First-principles data

abstraction reaction GeH4 + F → GeH3 + HF in the gas phase | ωB97X-D3(BJ) | Ge–H bond distance (reacting bond, first reactant) 1.53 Å | Ge–H Mayer bond order in the first reactant (reacting bond) 0.96 | Hirshfeld charge of Ge in the first reactant 0.24 e
gas-phase insertion reaction of SiHCl with GeH4 giving GeH3SiH2Cl | ωB97X-D3(BJ) | Ge···H distance for the cleaved bond in the product 3.22 Å | Mayer bond index for the cleaved Ge-H bond in the product 0.00 | d(Ge–Si) of the new bond in the product 2.36 Å | MBO(Ge–Si) for the new bond in the product 0.96 | d(Si–H) of the new bond in the product 1.48 Å | MBO(Si–H) for the new bond in the product 0.95
TS(RhCl(PF3) + GeH4 → RhH(GeH3)Cl(PF3), gas-phase oxidative addition), triplet path, step 2 of 2 | ωB97X-D3(BJ) | r(Ge–H) of the scissile bond 3.49 Å | Mayer bond index of the Ge-H bond that the reaction cleaves 0.00 | Rh–Ge distance (bond formed in the reaction) 2.38 Å | Rh-Ge Mayer bond order (bond formed by the reaction) 0.90 | Rh–H distance (bond formed in the reaction) 1.66 Å | Rh-H Mayer bond order (bond formed by the reaction) 0.86